Compound & Symmetry & System & Theory & Remark & Result & experiment \\
\hline
bismuth pentafluoride & I4/m & - & PBE+D3(BJ) & - & direction-averaged optical dielectric constant 2.581; n∞ (orientational average) 1.607; Δn (ne − no) 0.059 & - \\
K2MgCrF6 & I4/mmm & - & DFT (PBE) & doubtful: the cell and its end members may not have kept one structure & mixing energy relative to KCrF3 and KMgF3 in the C2/m structure 10.82 meV/atom & - \\
C54 titanium disilicide & Fddd & neutral silicon-site vacancy, 36-site supercell & DFT (PBEsol) & - & average outward breathing displacement of the defect's nearest neighbours -0.026 angstrom; maximum host-atom displacement 0.112 angstrom & - \\
Ru5Ir & R32 & Co substituting for Ir, 1 in 4 & DFT (PBEsol) & - & electronic density of states near the Fermi level (within about 0.4 eV) 0.853 states/eV per atom & - \\
NbTiGe4 & F222 & substitutional tantalum on the niobium site, 25% Ta doping & DFT (r2SCAN) & - & electronic density of states near the Fermi level (within about 0.4 eV) 0.340 states/eV per atom & - \\
NbGeCSi & P3m1 & (11-20) surface, 7.3 Å film & DFT (r2SCAN) & - & work function Φ 3.88 eV & - \\
Cd4ZnMgTe6 & Cm & - & PET-OMat-S (machine-learned potential) & - & K0 36 GPa & - \\
niobium mononitride(110) surface & I4_1md & film 5.1 angstroms in thickness & hybrid DFT (HSE06) & - & E_vac − E_CBM 2.49 eV & - \\
MgCdZnO3 & P3m1 & (11-20) surface, 5.0 Å film & MACE-MPA-0 (machine-learned potential) & - & surface formation energy 0.91 J m-2 & - \\
Ga4Te2SeS & P3m1 & Ge substituting for Ga (site 1 of 4), 1 in 16 & DFT-LDA & doubtful: it includes the strain energy of another functional's geometry & substitution energy 1.43 eV & - \\
alpha-quartz germania(0001) surface & - & film 9.4 angstroms in thickness & HSE06@PBE & - & E_vac − E_CBM 4.59 eV & - \\
Ni6PtFe & Fm-3m & substitutional copper on the iron site, 1-in-4 replacement & AM05 & doubtful: it includes the strain energy of another functional's geometry & substitution energy 0.04 eV & - \\
NiRuSi4 & - & (101)-cut slab, film thickness ~13 Å, {111}-oriented with respect to the parent cubic axes & DFT-LDA & - & electronic density of states near the Fermi level (within about 0.2 eV) 0.341 states/eV per atom & - \\
MgZnSiO4 & I212121 & neutral Si vacancy, 28-atom cell, from the pure elements & DFT (PBEsol) & - & E_form 14.69 eV & - \\
silver bismuth disulfide & R-3m & - & HSE06@PBE & - & computed widest DOS gap near the Fermi level EF 1.215 eV; computed occupied-unoccupied gap 1.215 eV & AgBiS2 (phase not stated): optical gap = 0.9 eV (reflectivity) \\
6R-calcium disilicide & R-3m & substitutional strontium on the calcium site, 1-in-8 replacement & WC & - & electronic density of states near the Fermi level (within about 0.4 eV) 0.183 states/eV per atom & - \\